Simulation summary

Sc3SiSe2 (C2/c), neutral Sc vacancy (site 2 of 2), 36-atom cell by r²SCAN → density of states within about 0.4 eV of the Fermi energy 0.249 states/eV per atom
HfAuAg (I4mm), neutral C interstitial, 27-atom cell by HSE → density of states within about 0.4 eV of the Fermi energy 0.320 states/eV per atom
BaOsFeO₆(11-20) surface (P312), film 7.6 angstroms in thickness by HSE → ionisation energy 5.9 eV
BaSnBi₂, (001)-oriented slab, thickness t ≈ 9 Å (ordered-cell indices), Sb substitution at the outermost Bi sites by HSE → calculated electronic band gap 0.0 eV
Cs₂MnF₂Cl₄ (I4/mmm), neutral H at an interstitial site (Hᵢ), supercell of 36 atoms by HSE → calculated largest spacing between adjacent energy levels near the Fermi level 1.118 eV, calculated electronic gap between occupied and empty levels 1.118 eV, total spin magnetic moment of the cell 13 μ_B, maximum site-projected spin moment 2.930 μ_B
Sc₂PBi (R3m) by PET-OMAD-S (machine-learned potential) → K0 78 GPa
Rh₂Co₃(101) surface (I4/mmm), film 5.1 angstroms in thickness by r²SCAN → density of states within about 0.2 eV of the Fermi energy 1.121 states/eV per atom, spin polarization around the Fermi energy -48.38 %, maximum site-projected spin moment 2.086 μ_B
La2AuCu, (110) film, about 8 Å thick (on the ordered crystal's own axes), with Pt for the outermost Au by GGA-PBEsol → density of states within about 0.2 eV of the Fermi energy 0.865 states/eV per atom
FrPbCO₃F(11-20) surface (P-6m2), film 13.5 angstroms in thickness by HSE → ionisation energy 6.2 eV
Sc₄Sb₂AsTe (P2/m) by HSE → density of states within about 0.4 eV of the Fermi energy 0.271 states/eV per atom
Fe₂Pd₃Ni (C2/m) by GGA-PBEsol (remark: without LO-TO splitting) → maximum zone-center phonon frequency (no LO-TO splitting) 243 cm-1
Li₂NiO₃ (C2/m), Cu-on-Ni substitution (Cu(Ni)), site fraction 1/8 by HSE → a 4.827 Å, b-axis lattice constant 8.380 Å, cell parameter along the c axis 4.947 Å, mean dopant-site bond length (CN = 6) 1.906 Å, ΔV/V (per-atom volumes) 0.736 %
NbPt₆Ni₂(001) surface (C2/m), film 11.5 angstroms in thickness by r²SCAN → mean NN distance 2.636 Å, distance between the top and bottom atomic planes of the slab 9.616 Å, smallest interatomic separation 2.599 Å
MgYAg6 (C2/m) by r²SCAN-L → density of states within about 0.4 eV of the Fermi energy 0.388 states/eV per atom
Sc₃RuPt₂(10-10) surface (P-3m1), film 3.9 angstroms in thickness by PET-OMAD-S (machine-learned potential) → γ_surf 1.7 J m-2
Cs₂Rb₂HgBi₂ (R-3m), Sn-on-Bi substitution (Sn(Bi)), site fraction 1/8 by PET-OMat-S+D3(BJ) (machine-learned potential) → substitution energy E_sub 0.8 eV